Calculated properties

Formula, Symmetry, Case, Theory, Remark, Surface energy relative to the bulk and H2 molecules [J/m²]
ordered Si0.5Ge0.5, P3m1, "(11-20) slab, 4.0 Å film, hydrogen-capped", DFT-PBE, -, 0.211
Si (silicon), C2/m, "(001) slab, 11.1 Å film, hydrogen-capped", DFT-r2SCAN, doubtful: it includes the strain energy of another functional's geometry, -0.037
lonsdaleite germanium, -, "(10-10) slab, 6.9 Å film, hydrogen-capped", DFT (LDA), -, 0.166
2H-silicon carbide, P63mc, "(11-20) slab, 7.7 Å film, hydrogen-capped", DFT-PBE, -, -0.035